Simulation summary

HoPt2 (space group Fd-3m), neutral Pt vacancy, 24-atom cell | DFT (PBEsol) | N(E) within ~0.4 eV of EF: 1.989 states/eV per atom | spin polarisation near the Fermi level: -69.28 % | M_tot per cell: 28.95 Bohr magnetons | largest on-site spin moment: 3.582 Bohr magnetons
N7Nb2Ta2Ti3 (space group Cm), neutral V_Ti (site 1 of 3), 42-atom host supercell | HSE03 | N(E) within ~0.4 eV of EF: 0.370 states/eV per atom
W2V2S5Te3 (space group P3m1) | r²SCAN+D3(BJ) | N(E) within ~0.4 eV of EF: 0.271 states/eV per atom | spin polarisation near the Fermi level: -7.33 % | largest on-site spin moment: 1.109 Bohr magnetons
NiV (space group Pnma), Co_Ni (11-fold site), site fraction 1/16 | DFT (r2SCAN) | N(E) within ~0.4 eV of EF: 0.952 states/eV per atom
In2Sb2Se3Te3 (space group P1), S_Te (site 3 of 3), site fraction 1/9 | DFT (LDA) (remark: doubtful: the cells may differ in a second way, such as a distortion that only some of them made, so their differences needn't come from the stated change) | N(E) within ~0.4 eV of EF: 0.181 states/eV per atom
ordered Ge3.5Si1.5C2 (space group Cm), neutral V_Ge (site 3 of 7), 42-atom host supercell | r²SCAN+D3(BJ) | N(E) within ~0.4 eV of EF: 0.198 states/eV per atom
Fe3Al4 (space group I4/mmm), Zn substituting for Fe (9-fold site), 1 in 15 | DFT (r2SCAN) | N(E) within ~0.4 eV of EF: 0.380 states/eV per atom | spin polarisation near the Fermi level: -5.33 % | M_tot per cell: 18.84 Bohr magnetons | largest on-site spin moment: 2.450 Bohr magnetons
AlCr5V6 (space group Immm), Fe_V (next to 2 Al, 6 Cr and 6 V), 16.7% Fe-doped | DFT (PBEsol) | N(E) within ~0.4 eV of EF: 0.848 states/eV per atom